indium gallium selenide In3GaSe6 (R3, rhombohedral); PBE; density 5.772 g/cm³; mean distance to the nearest neighbour 2.665 Å; lattice constant a 6.904 Å; lattice constant c 18.57 Å; mean distance from the Se site to its 4 nearest neighbours 2.764 Å [measured: Ga0.5In1.5Se3 (alloy, β-In2Se3 type): density 5.42 g/cm³ (X-ray density)]
cobalt silicide CoSi (P63/mmc, hexagonal); SevenNet-l3i5 (machine-learned potential); volume 12.6 Å³ per atom
titanium nitride TiN (Fm-3m, cubic), with the lattice vectors of ZrN; AM05; bulk modulus 89 GPa [measured: unstrained TiN (rock salt (B1), Fm-3m): bulk modulus 288 GPa]
manganese iron nitride Mn2Fe2N (Cmmm, orthorhombic); r²SCAN; density of states within about 0.2 eV of the Fermi level 0.557 states/eV per atom; spin polarisation near the Fermi level -23.23 %; largest spin moment on one atom 2.762 μB
cobalt nickel germanide CoNiGe2 (Pmc21, orthorhombic); LDA; density of states within about 0.2 eV of the Fermi level 0.352 states/eV per atom
Co3RuGeSi3 (R3); SevenNet-l3i5 (machine-learned potential); volume 11.9 Å³ per atom
scandium indium nitride ScInN2 (Fd-3m, cubic); r²SCAN; mean electron effective mass 0.31 electron masses
AlGaAsP (Cm, monoclinic), uniaxial [100] strain of +3%; LDA (remark: doubtful: the result may owe much to the strain of another method's geometry); mean electron effective mass 0.12 electron masses
Al3GaO6 (R3), +1% biaxial strain in the (0001) plane; PET-OMat-S (machine-learned potential); energy relative to the unstrained cell 2.847 meV/atom; mean in-plane stress, positive in tension 4.934 GPa
CuPt-ordered GaAlAs2 (R3m, rhombohedral); PBE; volume 23.7 Å³ per atom
Fe2IrNi5 intermetallic (I4/mmm, tetragonal); PBE+rVV10L; net magnetic moment 1.20 μB per atom
CuGd3GeS7 (P63, hexagonal); PBE+U; volume 21.1 Å³ per atom
aluminum scandium indium nitride Al2ScInN4 (P2/m, monoclinic), uniaxial [001] strain of +0.8%; PBEsol (remark: doubtful); hole mass (harmonic mean over directions) 0.551 m_e
RbSn2PCl6 (P4/mmm), +2.4% biaxial strain in the (100) plane; PBE+D3(BJ); density of states within about 0.2 eV of the Fermi level 1.456 states/eV per atom
BaSrRu2O6 (Imm2), at 20 GPa; PBEsol; volume 11.3 Å³ per atom
cobalt boride CoB (Cmcm, orthorhombic), uniaxial [100] strain of +2.4%; PBE; lattice constant a 2.929 Å; lattice constant b 7.150 Å; lattice constant c 3.008 Å; density 7.352 g/cm³; mean distance to the nearest neighbour 1.945 Å; shortest distance from B to its first shell of neighbours 1.825 Å [measured: unstrained CoB (orthorhombic, Pnma): density 7.25 g/cm³]